DFT results

Crystal	System	Method	Remark	Transition-state Bader charge of the reacting N atom [e]	Transition-state Bader charge of the reacting Ru atom [e]	Transition-state Bader charge of the reacting C atom [e]
amorphous Si3N4 with 4.3 NH2 and 4.3 NH per nm²	reaction Ru(tmm)(CO)3 → Ru(tmm)(CO)2* + CO (Ru(tmm)(CO)3 = tricarbonyl(trimethylenemethane)ruthenium) at a full inhibitor layer of hexafluoroacetylacetone (enol) (bound by Hhfac + NH2* → C5HO2F6* + NH3; 1.7 per nm²), 1.16 nm² cell	r2SCAN+rVV10	an unconfirmed saddle; one patch of a glass that a learned potential made; the slab has a lower form	-1.53	0.86	1.08